Crystal	Symmetry	System	Functional	Bader charge of N (ground state) [e]	Change in the Bader charge of N (from the perfect crystal) [e]
wurtzite GaN	P63mc	interstitial Be, charge +2, atom: N with 1 Be at 1.68 Å and 4 Ga at 2.03 to 2.10 Å, 1.7 Å from the defect	DFT (r2SCAN)	-1.84	-0.23